Calculated properties

When gaseous ZnCl(OiPr) (name: chloro(isopropoxo)zinc) is calculated with binary-encounter-Bethe (BEB) theory on Hartree-Fock orbitals with an ωB97M-V threshold (remark: this method missed its lab check), the peak total electron-impact ionisation cross-section is 14.7 Å².

When gaseous AlCl2(iPr-amd) (name: dichloro(N,N'-diisopropylacetamidinato)aluminium) is calculated with binary-encounter-Bethe (BEB) theory on G0W0 levels//ωB97X-D3(BJ) (remark: this method missed its lab check), the peak total electron-impact ionisation cross-section is 35.7 Å².

When gaseous AlCl(NH2) (name: amidochloroaluminium) is calculated with binary-encounter-Bethe (BEB) theory on Hartree-Fock orbitals with an ωB97M-V threshold (remark: this method missed its lab check), the peak total electron-impact ionisation cross-section is 8.79 Å².

We ran binary-encounter-Bethe (BEB) theory on Hartree-Fock orbitals with an ωB97M-V threshold on gaseous LiH (name: lithium hydride) (remark: this method missed its lab check) and found that its peak total electron-impact ionisation cross-section is 3.46 Å².